DFT results

## Zr4NiGe (space group I422), As substituting for Ge, 1 in 4
PBEsol results
substitution energy: -0.85 eV

## PbRu2O6 (space group P-31m), (11-20) surface, 10.5 Å film
r2SCAN+rVV10 results
ionisation energy: 5.52 eV

## CoPt2O6 (space group P-31m)
PET-OMat-S (machine-learned potential) results
remark: without LO-TO splitting
ω_max(Γ): 588 1/cm

## FePd8 (space group I4/mmm, #139)
MEAM (force field) results
compression modulus: 185 GPa

## Na2ThF6(11-20) surface (space group P-31m, #162), film thickness 8.4 Å
HSE06 results
mean nearest-neighbour distance: 2.184 Å
slab thickness between the outermost nuclei: 6.868 Å
closest atom–atom distance: 2.107 Å

## V5Se4 (space group I4/m, #87), Ru_V center (12-fold site), 1/15 substitution
HSE06 results
remark: doubtful: a missing or small moment may come from starting with too little spin, or none
DOS within ~0.4 eV of E_F: 0.477 states/eV per atom

## ordered In0.6Al0.1Ga0.3P0.4As0.6 (space group Pm, #6)
HSE06 results
enthalpy of formation: -0.38 eV per atom

## Zr2PtPdGa2 (space group P-6m2, #187)
r2SCAN+SOC results
DOS within ~0.4 eV of E_F: 0.599 states/eV per atom

## Co3PdNi3(1 0 0) surface (space group I4mm, #107), film thickness 3.8 Å
WC results
DOS within ~0.2 eV of E_F: 1.375 states/eV per atom
spin polarization near the Fermi level: -76.70 %
maximum site-projected spin moment: 2.000 μ_B

## CaTiNbIr2 (space group I-4m2, #119)
r2SCAN results
unit-cell edge length a: 4.361 Å
length of lattice vector c: 10.53 Å

## Sr5Tl3 (space group Fmmm, #69), neutral H_i center, supercell size: 32 atoms, chemical potential limit: Sr-rich
HSE06 results
remark: doubtful: it includes the strain energy of another functional's geometry
defect formation enthalpy ΔH_f: -0.68 eV

## ZrRuIrAl(1 1 0) surface (space group F-43m, #216), film thickness 8.8 Å
SG4 results
surface energy σ: 2.50 J/m^2

## Na4NiPdCr2F14 (space group C2/m, #12)
r2SCAN results
calculated energy band gap: 1.90 eV

## Ta4FeCo (space group I422), (100) surface, 9.0 Å film
HSE06 results
work function Φ: 3.41 eV

## GeSi11 (space group P31m, #157), neutral Li_i center, supercell size: 36 atoms, chemical potential limit: Si-rich
LDA results
remark: doubtful: it includes the strain energy of another functional's geometry
defect formation enthalpy ΔH_f: -0.07 eV

## BaNiSe2O8 (space group R-3), neutral O interstitial, 36-atom cell
HSE06 results
calculated widest band gap in the vicinity of the Fermi level: 4.435 eV
calculated energy separation between the highest filled and lowest empty states: 4.435 eV
net spin magnetic moment per cell: 6 μ_B
maximum site-projected spin moment: 1.777 μ_B

## ZrCuGa(1 1 0) surface (space group F-43m, #216), film thickness 10.5 Å
r2SCAN+rVV10 results
surface energy σ: 2.31 J/m^2

## TiCo(0 0 1) surface (space group Cmcm, #63), film thickness 6.0 Å
HSE12 results
work function Φ: 4.38 eV

## Ni2GaO4 (space group I4_1/amd, #141), Ge_Ga center, 1/4 substitution
rMS-RPBEl results
DOS within ~0.4 eV of E_F: 0.356 states/eV per atom
spin polarization near the Fermi level: 97.21 %
net spin magnetic moment per cell: 13 μ_B
maximum site-projected spin moment: 1.404 μ_B

## LaNi6Cu6 (space group C2/m, #12), neutral Va_Ni center (10-fold site), relative to the pure elements, supercell of 26 atoms
PBEsol results
defect formation enthalpy ΔH_f: 1.43 eV

## Co3Ag2Cu3 (space group Cm, #8), neutral Va_Cu center (next to 3 Ag, 5 Co and 4 Cu), relative to the pure elements, supercell of 24 atoms
HSE06 results
remark: doubtful: it includes the strain energy of another functional's geometry
defect formation enthalpy ΔH_f: 0.20 eV

## RuCo3Ni3Zn (space group Fmm2, #42)
MACE-MPA-0 (machine-learned potential) results
enthalpy of formation: 0.04 eV per atom

## Sb6Se6Te2S (space group Cm, #8)
HSEsol results
calculated energy band gap: 0.48 eV

## BaPdIn(10-10) surface (space group P-62m, #189), film thickness 6.7 Å
PBEsol results
remark: doubtful
DOS within ~0.2 eV of E_F: 0.613 states/eV per atom